When ZnSiAsP (No. 24) is calculated with r²SCAN, the phonon thermal conductivity κph in the direction where it is highest, from the Boltzmann equation with r2SCAN at room temperature is 20.73 W m-1 K-1.